[r2SCAN] CuAl2-type Ta2Ni (I4/mcm), (332) surface, no spin: surface energy per unit area = 2.86 J/m2